Computed values

When CuAu3 (Pm-3m, No. 221) is calculated with LAK (remark: doubtful), the DOS within ~0.2 eV of EF is 0.315 states/eV per atom.

We ran SCAN on HgAgSI (Pmma, No. 51) (+1.6% biaxial strain in the (001) plane) and found that its average electron effective mass is 0.27 m_e.

We ran DFT-PBEsol on Al4B3P7 (Imm2) and found that its mean atomic volume is 16 Å³ per atom.

When ordered Mg0.5Cd0.5CN2 (R-3m, No. 166) is calculated with DD-r²SCANH, the computed bandgap is 5.4 eV.

When B4As3N (P-43m, No. 215) is calculated with GFN1-xTB (tight binding), the Voigt–Reuss–Hill shear modulus is 148.8 GPa, the isotropic Young's modulus in the Voigt–Reuss–Hill (VRH) scheme is 351.5 GPa, the C11 is 341.3 GPa, the C12 is 105.1 GPa and the C44 is 173.5 GPa.

When Sr2ScO3F (P4/nmm) is calculated with DFT (r2SCAN), the mean atomic volume is 15 Å³ per atom.

When AgKO2 (Pmmm, No. 47) (-2% biaxial strain in the (001) plane) is calculated with DFT-PBEsol, the mean atomic volume is 15 Å³ per atom.

We ran DFT-PBEsol on Ag6Au2Mn (P-1, No. 2) (-2% uniaxial strain along [100]) and found that its maximum distance from Au to its first-shell neighbors is 2.981 Å and its strain averaged over the two transverse directions is 0.884 %.

We ran MACE-MPA-0 (machine-learned potential) on AlNi6Ti5 (Immm, No. 71) and found that its K0 is 139 GPa.

We ran DFT (r2SCAN) on AlGaCo (P4_2/mmc, No. 131) (+2% uniaxial strain along [001]) and found that its length of lattice vector a is 4.059 Å, its unit-cell edge length c is 5.342 Å, its mass density is 5.872 g/cm3, its average distance from each atom to its closest neighbor is 2.430 Å, its shortest Co–neighbor distance in the first coordination shell is 2.430 Å and its maximum distance from Co to its first-shell neighbors is 2.671 Å.

We ran DFT (r2SCAN) on Ti2P2O9 (P21/c) (remark: doubtful) and found that its average electron effective mass is 5.58 m_e.

When W2Sr2N5 (C2/m, No. 12) is calculated with DFT-PBEsol, the DOS within ~0.2 eV of EF is 0.181 states/eV per atom.

We ran MACE-MPA-0 (machine-learned potential) on CoFe4Ge2 (R-3m, No. 166) and found that its mean atomic volume is 12 Å³ per atom.

When Fe3Pt2PdNi2 (Pmmm) is calculated with SevenNet-0 (machine-learned potential) (remark: doubtful: it relaxed to a cell whose proportions differ from the given one's by over 8%), the Voigt–Reuss–Hill shear modulus is 41.06 GPa, the isotropic Young's modulus in the Voigt–Reuss–Hill (VRH) scheme is 110.1 GPa, the Poisson's ratio from the Hill-averaged bulk and shear moduli is 0.341, the aggregate compressional wave velocity VP is 3.609 km/s, the isotropic aggregate VS is 1.774 km/s and the Debye temperature from elastic constants is 256.0 K.

We ran DFT-PBEsol on Co2Ni13 (C2/m, No. 12) and found that its net magnetic moment μ is 0.8 Bohr magnetons per atom.

We ran DFT (LDA) on V2FeTeS5 (Cm, No. 8) (remark: doubtful: it includes the strain energy of another functional's geometry) and found that its formation enthalpy is -0.7 eV/atom.

We ran r²SCAN+rVV10 on Pd4W (I4/m, No. 87) (remark: doubtful: the average over energy may be far from the value at the Fermi level itself, and can even change the other way) and found that its DOS within ~0.2 eV of EF is 0.698 states/eV per atom.

We ran DFT (r2SCAN) on Pb2Li2YCa (P-3m1, No. 164) (on the lattice of CaYLi2Sn2) and found that its DOS within ~0.2 eV of EF is 0.427 states/eV per atom.

When L10 MnPt (+3% biaxial strain in the (100) plane, other dimensions held) is calculated with HSE03, the net magnetic moment μ is 0.0 Bohr magnetons per atom.

When TiMgTe2 (P6_3/mmc, No. 194) is calculated with DFT-PBEsol, the C44 is 45.05 GPa, the Poisson's ratio from the Hill-averaged bulk and shear moduli is 0.275, the aggregate compressional wave velocity VP is 4.419 km/s, the isotropic aggregate VS is 2.462 km/s and the Debye temperature from elastic constants is 286.2 K.

When Sr3GeO (Pnma, No. 62) (+2.4% uniaxial strain along [010]) is calculated with GW (G0W0@r²SCAN) (remark: doubtful: the k-mesh, or the interpolation on it, may be too coarse), the computed direct band gap is 0.810 eV.

When Nb2CoCa3O9 (P-3m1, No. 164) is calculated with CHGNet 0.3.0 (machine-learned potential), the lowest zone-center optical phonon frequency (negative if imaginary) is -204.0 cm⁻¹.

When Mn2B3 (P6_3/mmc, No. 194) is calculated with hybrid DFT (HSE06), the C33 is 773.5 GPa, the C44 is 294.7 GPa, the Poisson's ratio from the Hill-averaged bulk and shear moduli is 0.208, the aggregate compressional wave velocity VP is 10.17 km/s, the isotropic aggregate VS is 6.175 km/s and the Debye temperature from elastic constants is 1028 K.

We ran DFT (r2SCAN) on AuMgBa (P-62m, No. 189) (-1.5% uniaxial strain along [11-20]) and found that its length of lattice vector a is 8.514 Å, its unit-cell edge length c is 4.380 Å, its mass density is 6.672 g/cm3, its average distance from each atom to its closest neighbor is 3.016 Å, its shortest Mg–neighbor distance in the first coordination shell is 2.774 Å and its maximum distance from Mg to its first-shell neighbors is 3.699 Å.

When Sc6TaO12 (R-3) is calculated with DFT (r2SCAN), the DOS within ~0.4 eV of EF is 0.583 states/eV per atom.

We ran hybrid DFT (HSE06) on RuI3 (ruthenium triiodide) (P-31m, No. 162) and found that its maximum spin magnetic moment on a single atom is 0.880 Bohr magnetons.

We ran rev-vdW-DF2 on SbN2F5 (Immm, No. 71) and found that its K0 is 16 GPa.

When Ta3Nb4Fe (P4/mmm) (spins alternating (001) planes) is calculated with DFT-PBEsol, the DOS within ~0.4 eV of EF is 1.077 states/eV per atom and the maximum spin magnetic moment on a single atom is 1.031 Bohr magnetons.

We ran rev-vdW-DF2 on NbSe2 (niobium(IV) selenide) (Pa-3, No. 205) and found that its formation enthalpy is -0.4 eV/atom.

We ran DFT-PBEsol on Ga2Ni3Se2 (R-3m, No. 166) and found that its R at 589 nm is 48.03 %, its n(589 nm) is 3.204, its extinction coefficient κ (λ = 589 nm) is 2.643, its n(193 nm) is 1.371 and its extinction coefficient κ (λ = 193 nm) is 2.414.

We ran DFT (LDA) on PbBaAsCl (Pmm2, No. 25) (on the lattice of BaPbPCl) (remark: doubtful) and found that its average vF is 4.047 10⁵ m/s.

When Mg2CdZr (P4/mmm, No. 123) is calculated with DFT (r2SCAN), the mean atomic volume is 21 Å³ per atom.